First-principles data

r2SCAN+rVV10 gives the reaction N-H* + AlMe2(OiPr) → N-AlMe(OiPr)* + CH4 (first ligand exchange) on (101)-oriented SiO₂ in the α-cristobalite phase with a surface NH₂ concentration of 4.9/nm² (surface supercell of 1.63 nm²) (remark: this method missed its lab check on barriers; the surface is metastable, as it has a lower form) an energy barrier measured from the adsorbed state of 1.29 eV, an ETS relative to separated reactants of -0.37 eV and a backward barrier from the adsorbed products of 2.07 eV.